[DFT-r2SCAN] ZrGeSiO6 (P2), at 5 GPa: lattice parameter a = 5.207 Å, lattice parameter b = 6.083 Å, length of lattice vector c = 5.540 Å, D_calc = 3.070 g/cc, ⟨d_NN⟩ = 1.676 Å, min. O–1NN distance = 1.599 Å
[DFT-PBEsol] PbGeHf2O6 (P4/mmm): lattice parameter a = 4.091 Å, length of lattice vector c = 8.180 Å, D_calc = 8.888 g/cc, ⟨d_NN⟩ = 2.206 Å